DFT results

## monoclinic HgN3 (P21/c, no. 14)
r²SCAN+rVV10 results
magnetic moment per atom: 0.00 μB per atom

## cubic Al3Co4Si (Im-3m, no. 229)
r2SCAN results
magnetic moment per atom: 0.00 μB per atom

## monoclinic Pt2CaNaGe (Cc, no. 9)
r2SCAN results
magnetic moment per atom: 0.00 μB per atom

## GeIrTe (Pbca)
r2SCAN results
magnetic moment per atom: 0.00 μB per atom